{"formula": "the gas-phase ligand exchange ZrCl4 + SiF4 → ZrCl3F + SiClF3", "xc": "transition-state theory with Eckart tunneling on PW6B95-D3(BJ)//ωB97X-D3(BJ)", "remark": "not checked against measurements; part of the path wasn't followed, so the barrier may be higher", "log10 of the rate constant in cm³ molecule⁻¹ s⁻¹ (100 °C, high-pressure limit)": -23.2, "log10 of the rate constant in cm³ molecule⁻¹ s⁻¹ (200 °C, high-pressure limit)": -21.3, "log10 of the rate constant in cm³ molecule⁻¹ s⁻¹ (300 °C, high-pressure limit)": -19.9, "log10 of the rate constant in cm³ molecule⁻¹ s⁻¹ (400 °C, high-pressure limit)": -19.0}
{"formula": "Ru(CO)4 adsorbed on Ru/Si-terminated CsCl-type RuSi(110) precovered with 5.1 Cl per nm²", "case": "0.97 nm² cell", "xc": "RPBE//rev-vdW-DF2", "remark": "the same calculation in rev-vdW-DF2 missed its lab check on clean surfaces; the layer rearranges into a higher form than its reference, and a lower one may exist; it may split as it lands", "change in adsorption energy from the clean surface (positive if weaker) [eV]": 0.65}
{"formula": "Pt", "sg": "Fm-3m", "case": "free-standing 0.68 nm thick (111) film, 3 atomic layers, with 7.5 N atoms/nm² adsorbed in an ordered layer on the top face, 300 K, current along [1-21]", "xc": "r2SCAN on rescaled PBEsol geometries", "remark": "not checked against measurements", "ballistic conductance per width (Fermi level shifted by -0.2 eV) [G₀/nm]": 10.5, "ballistic conductance per width (Fermi level shifted by -0.1 eV) [G₀/nm]": 10.6, "ballistic conductance per width (Fermi level shifted by +0.1 eV) [G₀/nm]": 8.31, "ballistic conductance per width (Fermi level shifted by +0.2 eV) [G₀/nm]": 7.99}
{"formula": "monoclinic ZrO2", "sg": "P21/c", "case": "Ca on Zr's site next to Cl on O's site, charge -2, spin 1/2, on the O site with 3 Zr at a mean 2.09 Å, about C1 symmetry, nucleus: Zr with 7 O at 2.06 to 2.29 Å, 5.56 Å from the atom with the most spin", "xc": "HSE06", "remark": "hardly checked against measurements for such a metal; much of the isotropic part may be the PAW potential's error; the isotropic part is numerically unsure by about 3 MHz; the orbital term is left out, and may be large; the isotropic part lacks core polarization", "isotropic ⁹¹Zr hyperfine coupling a [MHz]": -5.35}
{"formula": "the reaction Ru(cymene)(chd)* → Ru(chd)* + cymene* on Ru(10-15) precovered with 5.9 O per nm²", "case": "1.69 nm² cell, chd: 1,3-cyclohexadiene, cymene: p-cymene", "xc": "RPBE//rev-vdW-DF2", "remark": "the barrier may be far too high, as the path may not begin at the reactant's lowest pose; the layer rearranges into a higher form than its reference, and a lower one may exist; the search may have missed a lower arrangement of the layer; the path may rise further; only an estimate, as no saddle converged", "energy of the transition state relative to the gas-phase reactant [eV]": 1.19}
{"formula": "unmodified GaN (10-10) surface", "case": "ordered monolayer of the carboxylic acid C7H6O2 (R-COOH → RCOO* + H*, R = phenyl, H* on a surface anion), 2.43 molecules per nm², 2 per cell", "xc": "rev-vdW-DF2", "remark": "this kind of calculation missed its lab check", "monolayer thickness (from the uncoated surface's top atom to the molecules', not counting H) [Å]": 5.0}
{"formula": "cubic InAl3As4", "sg": "P-43m, cubic", "case": "W_In, an ordered alloy", "xc": "HSE06", "distance from the W atom to its nearest neighbour, As (charge +1) [Å]": 2.48, "displacement of the W atom from the lattice site (charge +1) [Å]": 0.02, "distance from the W atom to its nearest neighbour, As (charge 0) [Å]": 2.51, "displacement of the W atom from the lattice site (charge 0) [Å]": 0.07, "distance from the W atom to its nearest neighbour, As (charge -1) [Å]": 2.53, "displacement of the W atom from the lattice site (charge -1) [Å]": 0.01}
{"formula": "Aurivillius-phase SrBi2Ta2O9", "sg": "Cmc21, orthorhombic", "case": "Er_Ta", "xc": "r2SCAN with HSE06 band edges", "remark": "a further charge may be stable", "highest stable charge [e]": 0.00, "lowest stable charge [e]": -2}
{"formula": "hydroxylated α-Al2O3(0001) surface with 5.1 terminal and 5.1 bridging OH groups per nm²", "case": "Cl atom (in ClH2Si; bonded to Si; accepting an H bond from O) of reacted SiH2Cl2 (split into ClH3OSi (with OH from the slab, with no bond to the surface) and Cl (on Al)), coverage 0.73 per nm²", "xc": "HSE06 ΔSCF on r2SCAN+rVV10 geometries", "remark": "not checked against measurements; other products may be lower", "core-level Cl 2p3/2 binding-energy shift (relative to Cl bonded to Si in gaseous SiH2Cl2) [eV]": -1.18}
{"formula": "2H-WSe2", "sg": "P63/mmc, hexagonal", "case": "O_Se-Ta_W associate, 2H polytype, at the measured lattice, charge -1, Cs symmetry, local vibrational mode: the highest of 4", "xc": "r²SCAN", "harmonic wavenumber [cm-1]": 521, "harmonic wavenumber (¹⁸O in place of ¹⁶O at the defect's O) [cm-1]": 493}
{"formula": "surface reaction BF_ads + H_ads → HF_ads + B_ads on Ir(100)", "xc": "harmonic transition-state theory on optB88-vdW//rev-vdW-DF2", "remark": "the same calculation in rev-vdW-DF2 missed its lab check on barriers", "log10 of the forward rate constant in s⁻¹ (200 °C, per site at unit coverages)": -8.3, "log10 of the forward rate constant in s⁻¹ (300 °C, per site at unit coverages)": -4.6, "log10 of the forward rate constant in s⁻¹ (400 °C, per site at unit coverages)": -1.9, "log10 of the backward rate constant in s⁻¹ (300 °C, per site at unit coverages)": 8.2}
{"formula": "GaSb", "case": "Co_Ga, charge -1, 3 unpaired electrons", "xc": "r²SCAN", "distance from Co to Sb (the 4 nearest Sb) [Å]": 2.55, "stretching force constant between Co and Sb (the 4 nearest Sb) [eV/Å²]": 5.2}
{"formula": "rutile SnO2", "case": "Cr_Sn, net spin 2 μB at charge +2 and 1 μB at charge +1", "xc": "DD-r2SCAN", "remark": "the spin is unsure; such values missed their lab check", "vertical emission energy if radiative (electron capture at charge +2) [eV]": 1.73, "vertical photoionization energy (hole release from charge +2) [eV]": 2.26}
{"formula": "Rh adatom on S-covered Rh(111) (θ = 0.25 ML)", "xc": "PBEsol", "remark": "not checked against measurements; the search for paths was incomplete; the added element's arrangement is assumed", "hopping diffusion barrier in the easiest direction [eV]": 0.592}
{"formula": "shorted FeCAP made of (111)-oriented Pca21 Hf0.5Zr0.5O2 and Ru(0001) electrodes", "case": "6 cation planes thick, ordered alloy, hcp Ru strained to fit the film, abrupt single-domain model, polarization counted from cubic fluorite, polarized from bottom to top, with one added O atom just above cation plane 4 from the bottom (by its place in the cubic fluorite), one per 45 Å², neutral cell", "xc": "LDA on r2SCAN+rVV10 geometries", "remark": "not checked against measurements; the added atom left the layer that it was put in", "formation energy of the added O (relative to O2 at 0 K, uncorrected) [eV]": -3.44}
{"formula": "AlN(10-10) fully covered with Al-OH and N-H groups (one OH per top Al, one H per top N)", "case": "Ti atom (bonded to 4 Cl, and to 2 O of the surface) of intact adsorbed TiCl4, coverage 1.08 per nm²", "xc": "r2SCAN ΔSCF on r2SCAN+rVV10 geometries", "remark": "not checked against measurements; the surface is metastable, as it has a lower form; less sure for a transition metal in a compound", "initial-state part of the Ti 2p3/2 shift (relative to Ti bonded to 4 Cl in gaseous TiCl4) [eV]": -0.55}
{"formula": "interstitially dissolved F in the subsurface region of NiSi(010) terminated by Ni and Si", "case": "axes b < a < c, the most weakly bound atom of an adsorbed layer of 10.4 F atoms/nm² (6 per cell), with the others left on the surface, most stable site up to 2.15 Å deep", "xc": "rev-vdW-DF2", "remark": "this method missed its lab check on pure metals; a whole plane shifted sideways, so it may depend on the slab's size; metastable, as a structure with a displaced host atom lies lower; reference state: metastable, as a structure with a displaced host atom lies lower", "energy relative to F on the surface [eV]": 3.33}
{"formula": "reaction Co(tmeda)Cl2* → CoCl2* + tmeda* on Co/Si-terminated CoSi2(110)", "case": "tmeda: tetramethylethylenediamine", "xc": "optB88-vdW//rev-vdW-DF2", "remark": "this method puts whole depositions too far uphill", "reaction energy (each species adsorbed separately) [eV]": -0.41}
{"formula": "a shorted capacitor of polar (Pca21) HfO2 (001) between W(110) electrodes", "case": "8 cation planes thick, bcc W strained to fit the film, abrupt single-domain model, polarization counted from cubic fluorite, polarized from bottom to top, with one O moved from the film's outermost layer into the electrode at the bottom interface, one per 79 Å², neutral cell, planes counted from the interface that the polarization points away from", "xc": "r2SCAN+rVV10", "remark": "not checked against measurements", "out-of-plane polar cation-anion offset in cation plane 2 [Å]": 0.32, "out-of-plane polar cation-anion offset in cation plane 3 [Å]": 0.31, "out-of-plane polar cation-anion offset in cation plane 4 [Å]": 0.31, "out-of-plane polar cation-anion offset in cation plane 5 [Å]": 0.32, "out-of-plane polar cation-anion offset in cation plane 6 [Å]": 0.32, "out-of-plane polar cation-anion offset in cation plane 7 [Å]": 0.32}
{"formula": "amorphous SiO2 with 4.1 OH/nm²", "case": "band of the C-C stretch of CH3 bonded to C (mixed with the C-C stretch of CH2 bonded to C and Si; one mode per cell) at the reacting site after the step O-H* + Si(nPr)(OMe)3 → O-Si(nPr)(OMe)2* + MeOH, 1.5 nm² cell", "xc": "rev-vdW-DF2", "remark": "such values missed their lab check in r2SCAN+rVV10; one small patch, and a learned potential made the glass; the product may have lower forms", "harmonic wavenumber [cm-1]": 1023}
{"formula": "gaseous Nb(NtBu)H2", "case": "name: (tert-butylimido)dihydridoniobium", "xc": "G0W0@ωB97X-D3(BJ)//ωB97X-D3(BJ)", "remark": "not checked against measurements", "binding energy of occupied level 1 (counted from the highest, with levels of like energy grouped) [eV]": 7.3, "binding energy of occupied level 2 (counted from the highest, with levels of like energy grouped) [eV]": 9.6, "binding energy of occupied level 3 (counted from the highest, with levels of like energy grouped) [eV]": 9.7, "binding energy of occupied level 4 (counted from the highest, with levels of like energy grouped) [eV]": 10.2, "binding energy of occupied level 5 (counted from the highest, with levels of like energy grouped) [eV]": 10.7, "binding energy of occupied level 6 (counted from the highest, with levels of like energy grouped) [eV]": 12.3}
{"formula": "HfZrO4", "sg": "Pc, monoclinic", "case": "Sc_Hf-Va_O associate, polar orthorhombic phase, Hf and Zr in alternate (001) planes, charge -1, on the O site with 2 Hf at 2.13 to 2.25 Å and 2 Zr at 2.13 to 2.26 Å, atom: O with 1 Hf at 2.01 Å, 1 Zr at 2.12 Å and 1 Sc at 2.14 Å, 2.1 Å from the defect", "xc": "HSE06 ΔSCF on r2SCAN geometries", "remark": "such values missed their lab check", "core-level O 1s binding-energy shift (relative to the same site in the perfect crystal) [eV]": -0.38, "core-level O 1s binding-energy shift (relative to the mean over O's sites in the perfect crystal) [eV]": -0.62}
{"formula": "shorted Hf0.5Zr0.5O2-based FeCAP (Pca21 phase, (111) orientation) with Rh(111) electrodes", "case": "6 cation planes thick, ordered alloy, fcc Rh strained to fit the film, abrupt single-domain model, polarization counted from cubic fluorite, with 1/2 H added for each outermost cation at its top interface, at the bottom electrode", "xc": "TASK on r2SCAN+rVV10 geometries", "remark": "the same calculation in r2SCAN+rVV10 missed its lab check; includes any change in the interface's bonding", "change in the electron barrier on polarization switching (pointing away from the electrode minus toward it) [eV]": -0.13}
{"formula": "WNi4", "sg": "I4/m", "case": "(100) top surface, current in that plane and perpendicular to [001], single crystal with fully diffuse surfaces", "xc": "r2SCAN + a Boltzmann size-effect model", "remark": "not checked against measurements; its bulk resistivity comes from a calculation that missed its lab check", "square-wire resistivity at 295 K (5 nm wide) [μΩ cm]": 63.1, "square-wire resistivity at 295 K (10 nm wide) [μΩ cm]": 47.6, "square-wire resistivity at 295 K (20 nm wide) [μΩ cm]": 39.8}